Computed values

[GGA-PBEsol] Rb2HgBi [Cmcm]: bulk modulus = 11 GPa
[DFT-LDA] chalcopyrite MgSnAs2: energy of formation = -0.28 eV/atom
[SevenNet-0 (machine-learned potential)] Rb3BAs2 [C2/c], +1.8% shear strain between [001] and [010] (remark: doubtful: it relaxed to a cell whose proportions differ from the given one's by over 8%): energy relative to the unstrained cell = 0.191 meV/atom, shear stress = 0.094 GPa
[AM05] NbCu [P2/m]: density of states within about 0.2 eV of the Fermi level = 0.871 states/eV per atom